Simulation summary

| crystal | case | functional | remark | relative energy (bulk P42/mnm rutile plus free O₂ at 0 K taken as zero) [meV per cation] | energy of the parent bulk crystal relative to bulk rutile (P42/mnm) [meV per cation] |
|---|---|---|---|---|---|
| unsupported (112) thin film of I41/amd anatase TiO₂ with a thickness of 6 metal-atom layers | surface peroxide formed by adding 1 O to each face of the 29 Å² cell | one-shot HSE06 on r2SCAN+rVV10 orbitals and geometries | not checked against measurements; these methods wrongly put other TiO2 phases below rutile | 266.5 | -90.5 |